Computed values

## Rb₂LiIrI₆ (P3̄m1)
RS-DDH results
calculated smallest direct gap: 3.735 eV